Compound  Symmetry  Method  Remark  Electron effective mass [m_e]
Sr4BiTe2Br  I4/mmm  r2SCAN+D4  doubtful  0.37